## monoclinic Pu$_3$FeRb$_2$O$_{12}$ (C2/m)
r2SCAN+U results
first-neighbor distance r(Pu–O): 1.88 Å
first-neighbor distance r(Fe–O): 1.96 Å
first-neighbor distance r(Rb–O): 3.26 Å

## C14H14Cu2I2N4 (C2/c)
r2SCAN+rVV10 shifted to the HSE06 gap results
calculated onset energy in excess of the band gap E$_g$: 0.02 eV
photon energy at which the direct absorption coefficient reaches 10 μm⁻¹: 2.19 eV
optical absorption coefficient for vertical transitions at a wavelength of 589 nm: 0.00 per μm
ideal solar conversion efficiency of a 0.5 micron thick PV cell without phonon-assisted absorption: 20.0 %

## monoclinic ZnLi$_4$SeO$_6$ (C2)
r2SCAN results
formation energy relative to the convex hull: 22 meV atom⁻¹
energy of cohesion: 3.97 eV per atom
mass density: 4.25 g/cc

## monoclinic Ti$_2$CaO$_5$ (C2)
r2SCAN shifted to the HSE06 gap results
principal refractive index at 589 nm (3° from a): 2.17
refractive index at 589 nm nearly normal to the ab plane: 2.18
refractive index at 589 nm for light polarized along b: 2.26